SrNiSi$_3$ in No. 107 by PBE => magnetization M 0.00 μB/atom
MnFeIn2O6 in Pc by r²SCAN+U => magnetization M 0.40 μB/atom